crystal  symmetry  system  method  remark  result
ordered Cd₀.₅Zn₀.₅S  No. 8  strained +3.6% in shear between [100] and [010]  Stillinger-Weber (force field)  -  strain energy Es 2.970 meV per atom; stress in shear 1.199 GPa
In3GaTeSe3  P3m1  +1% uniaxial strain along [0001]  PET-MAD-S 1.6+D3(BJ) (machine-learned potential)  -  strain energy Es 0.336 meV per atom; longitudinal stress in uniaxial tension (+) or compression (−) 0.349 GPa
zircon (ZrSiO₄)  -  uniaxial strain ε = +0.75% along [001]  rigid-ion Morse (force field)  -  strain energy Es 0.755 meV per atom; longitudinal stress in uniaxial tension (+) or compression (−) 2.934 GPa
PdPtSe₄O₁₀  No. 2  +2.4% [001] uniaxial strain, lateral dimensions fixed  rVV10  -  strain energy Es 1.110 meV per atom; longitudinal stress in uniaxial tension (+) or compression (−) 0.966 GPa
SnSb2Se2Te2  R-3m  +0.8% biaxial strain in the (0001) plane  PET-OMat-S (machine-learned potential)  -  strain energy Es 0.604 meV per atom; mean biaxial stress (tension positive) 0.454 GPa
Mo5Ag  P2/m  +2% uniaxial strain along [001], other dimensions held  EAM (force field)  -  strain energy Es 6.826 meV per atom; longitudinal stress in uniaxial tension (+) or compression (−) 6.693 GPa
WReO₆  No. 123  -1.5% (110) biaxial strain  PET-MAD-S 1.6 (machine-learned potential)  -  strain energy Es 8.258 meV per atom; mean biaxial stress (tension positive) -6.787 GPa
ZrSi3O8  C2  +4.5% shear strain between [010] and [100]  DFT (PBEsol)  -  strain energy Es 2.648 meV per atom; stress in shear 1.087 GPa
In₃GaTe₂Se₂  No. 8  -1.5% [100] uniaxial strain, lateral dimensions fixed  PBE+D3(BJ)  -  strain energy Es 0.947 meV per atom; longitudinal stress in uniaxial tension (+) or compression (−) -0.472 GPa
Zn4S3Se  P3m1  +1.5% biaxial strain in the (11-20) plane  CHGNet 0.3.0 (machine-learned potential)  -  strain energy Es 2.457 meV per atom; mean biaxial stress (tension positive) 1.305 GPa
cubic perovskite KMgH₃  -  +1.5% (001) biaxial strain, out-of-plane dimension fixed  SevenNet-l3i5 (machine-learned potential)  -  strain energy Es 1.489 meV per atom; mean biaxial stress (tension positive) 1.183 GPa
Pb₂SnS₂Te  No. 71  -1.5% (001) biaxial strain  DFT (PBE)  -  strain energy Es 3.842 meV per atom; mean biaxial stress (tension positive) -1.446 GPa
ScGeSe₂I  No. 119  -2.4% (001) biaxial strain  DFT (LDA)  -  strain energy Es 7.569 meV per atom; mean biaxial stress (tension positive) -1.843 GPa
ordered CdSe₀.₅Te₀.₅  No. 166  uniaxial strain ε = -1.2% along [0001]  PET-OMAD-S (machine-learned potential)  -  strain energy Es 0.656 meV per atom; longitudinal stress in uniaxial tension (+) or compression (−) -0.692 GPa
AgAl  No. 187  uniaxial strain ε = +0.8% along [0001]  DFT (PBEsol)  doubtful  strain energy Es 0.569 meV per atom
SnGe3S2Se2  Pm  +0.8% biaxial strain in the (001) plane  rev-vdW-DF2  -  strain energy Es 0.759 meV per atom; mean biaxial stress (tension positive) 0.690 GPa
LaYAl2O6  R32  -1% biaxial strain in the (0001) plane  SevenNet-0 (machine-learned potential)  -  strain energy Es 2.737 meV per atom; mean biaxial stress (tension positive) -4.091 GPa
zinc-blende ZnSe  F-43m  -1.2% uniaxial strain along [110]  MACE-MPA-0 (machine-learned potential)  -  strain energy Es 0.788 meV per atom; longitudinal stress in uniaxial tension (+) or compression (−) -0.891 GPa
B2 FeAl  -  uniaxial strain ε = -2% along [001]  EAM (force field)  -  strain energy Es 1.103 meV per atom; longitudinal stress in uniaxial tension (+) or compression (−) -1.419 GPa
SnCSi2O8  C2  -0.75% biaxial strain in the (001) plane  DFT (PBEsol)  doubtful: it includes the strain energy of another functional's geometry  strain energy Es -3.268 meV per atom
ZrSnO₄  No. 5  +0.5% (001) biaxial strain  MACE-MPA-0+D3(BJ) (machine-learned potential)  -  strain energy Es 0.082 meV per atom; mean biaxial stress (tension positive) 0.111 GPa
ordered GaAs₀.₂₅P₀.₇₅  No. 215  uniaxial strain ε = +1.2% along [110]  GFN1-xTB (tight binding)  -  strain energy Es 0.953 meV per atom; longitudinal stress in uniaxial tension (+) or compression (−) 1.115 GPa
Mg₃Hg₃Se₅S  No. 8  +1% (001) biaxial strain  PET-OMat-S (machine-learned potential)  -  strain energy Es 1.385 meV per atom; mean biaxial stress (tension positive) 0.788 GPa
ZrNbCN  No. 123  +2.4% (001) biaxial strain  PET-OMat-S (machine-learned potential)  -  strain energy Es 24.08 meV per atom; mean biaxial stress (tension positive) 12.82 GPa
alpha2-Ti₃Al  -  uniaxial strain ε = +0.5% along [0001]  DFT (PBEsol)  -  strain energy Es 0.132 meV per atom; longitudinal stress in uniaxial tension (+) or compression (−) 0.925 GPa
CdHgSeTe  No. 160  uniaxial strain ε = +1% along [0001]  PET-OMAD-S (machine-learned potential)  -  strain energy Es 0.543 meV per atom; longitudinal stress in uniaxial tension (+) or compression (−) 0.544 GPa
In5GaAsP2Sb3  Pm  +3.6% shear strain between [010] and [001]  DFT (PBE)  -  strain energy Es 2.513 meV per atom; stress in shear 0.733 GPa
MgZnO2  Cm  -1.5% biaxial strain in the (001) plane  DFT (PBEsol)  -  strain energy Es 3.219 meV per atom; mean biaxial stress (tension positive) -2.779 GPa
ordered Hf₀.₇₅Ti₀.₂₅O₂  No. 71  +2.25% (001) biaxial strain  PET-OMAD-S (machine-learned potential)  -  strain energy Es 20.47 meV per atom; mean biaxial stress (tension positive) 11.73 GPa
InGa₂AlSb₄  No. 25  uniaxial strain ε = -1.5% along [100]  DFT (PBEsol)  -  strain energy Es 1.575 meV per atom; longitudinal stress in uniaxial tension (+) or compression (−) -1.132 GPa
hcp Al  -  strained +1.5% in shear between [11̄00] and [112̄0]  EAM (force field)  -  strain energy Es 0.362 meV per atom; stress in shear 0.455 GPa
In₂GaN₂As  No. 156  +2% [0001] uniaxial strain, lateral dimensions fixed  PBE+D3  -  strain energy Es 4.179 meV per atom; longitudinal stress in uniaxial tension (+) or compression (−) 3.399 GPa